{"compound": "MgAl2Se3S", "space_group": "Cm", "method": "r²SCAN+D3(BJ)-ATM", "static dielectric constant": 7.4}
{"compound": "NaPbSeCl", "space_group": "R3m", "method": "r2SCAN meta-GGA", "electron effective mass m* [mₑ]": 0.35}
{"compound": "AsNO", "space_group": "Cc", "method": "r2SCAN meta-GGA", "mean bond length between the As site and its 4 nearest neighbours [Å]": 1.751}
{"compound": "WP", "space_group": "P63/mmc", "system": "started as NiAs type", "method": "rSCAN", "electronic DOS in a window of about ±0.2 eV centered on the Fermi energy [states/eV per atom]": 0.361, "Fermi-surface average of vF [10⁵ m/s]": 7.089}
{"compound": "CuSn4", "space_group": "Ccce", "system": "uniaxial ε_[010] = +2%, ε⊥ = 0", "method": "DFT (PBEsol)", "mean NN distance [Å]": 2.770, "shortest bond length from Cu to its first coordination sphere [Å]": 2.770, "maximum distance from Cu to its first-shell neighbors [Å]": 2.776}
{"compound": "RuNiCu", "space_group": "I4mm", "method": "SevenNet-0 (machine-learned potential)", "lowest Γ-point phonon frequency excluding acoustic modes (imaginary reported as negative) [cm-1]": 118.4}
{"compound": "Ga2Se5", "space_group": "I4/m", "method": "DFT (PBEsol)", "electron effective mass m* [mₑ]": 0.19}
{"compound": "SrTiV2O8", "space_group": "P-3m1", "method": "r2SCAN meta-GGA", "electron effective mass m* [mₑ]": 1.09}